Simulation summary

We ran r²SCAN on the (11-20) surface of CuFeOSe (P3m1) (7.0 Å film) (remark: not the ground state; doubtful: it includes the strain energy of another functional's geometry) and found that its surface formation energy is 0.11 J/m^2.

When the (11-20) surface of MnCoNi (P3m1) (4.9 Å film) is calculated with MEAM (force field), the surface formation energy is 1.83 J/m^2.

Experiment gives SiO2 (quartz, P3121) a mean surface energy of 0.78 J/m² (powder). We ran SevenNet-0+D3(BJ) (machine-learned potential) on the (0001) surface of alpha-quartz SiO2 (P3121) (9.2 Å film) and found that its surface formation energy is 2.42 J/m^2.

When the tetragonal gamma-LiAlO2(001) surface (film 4.7 angstroms in thickness) is calculated with PBEsol, the surface formation energy is 1.72 J/m^2.

When the Cd2ZnSTe2(010) surface (Imm2) (film 4.3 angstroms in thickness) is calculated with MACE-MPA-0 (machine-learned potential), the surface formation energy is 0.16 J/m^2.

When the BaMg2Tl(110) surface (Fm-3m) (film 5.4 angstroms in thickness) is calculated with r²SCAN (remark: doubtful: it includes the strain energy of another functional's geometry), the surface formation energy is 0.32 J/m^2.

When the (110) surface of NbP (I41md) (8.2 Å film) is calculated with PBE (remark: doubtful: it includes the strain energy of another functional's geometry), the surface formation energy is 2.18 J/m^2.

We ran SevenNet-0+D3(BJ) (machine-learned potential) on the ReSTe(001) surface (F-43m) (film 10.2 angstroms in thickness) and found that its surface formation energy is 0.65 J/m^2.

When the ScTaAl2(100) surface (Pmn21) (film 7.6 angstroms in thickness) is calculated with BLYP (remark: doubtful: it includes the strain energy of another functional's geometry), the surface formation energy is 1.04 J/m^2.

We ran PBE on the cubic BAs(110) surface (F-43m) (film 5.1 angstroms in thickness) and found that its surface formation energy is 1.49 J/m^2.

Measurements on Ti (phase not stated) find a mean surface energy of 1.7 J/m² (high temperature, printed temperature unit doubtful). We ran MEAM (force field) on the (10-10) surface of Ti (P6/mmm) (14.5 Å film) and found that its surface formation energy is 2.77 J/m^2.

As measured, Bi (phase not stated) has a mean surface energy of 0.5 J/m² (513 K). We ran SevenNet-0 (machine-learned potential) on the rhombohedral Bi(11-20) surface (R-3m) (film 9.2 angstroms in thickness) and found that its surface formation energy is 0.20 J/m^2.

When the tetragonal WSi2(001) surface (film 3.9 angstroms in thickness) is calculated with AM05 (remark: doubtful: it includes the strain energy of another functional's geometry), the surface formation energy is 2.86 J/m^2.

When the (010) surface of Ba3Al2Si2 (Immm) (5.0 Å film) is calculated with PBEsol, the surface formation energy is 0.66 J/m^2.

We ran r²SCAN on the PtPdGeSi(100) surface (Pmn21) (film 7.2 angstroms in thickness) (remark: doubtful: it includes the strain energy of another functional's geometry) and found that its surface formation energy is 1.35 J/m^2.

When the Ga2AlNP2(100) surface (Imm2) (film 5.4 angstroms in thickness) is calculated with PBE (remark: doubtful: it includes the strain energy of another functional's geometry), the surface formation energy is 0.92 J/m^2.